First-principles data

- CsLiCeBr6 (space group P-31c): r2SCAN+rVV10 basal-plane hole effective mass 8.0 m_e, hole effective mass along [001] 26 m_e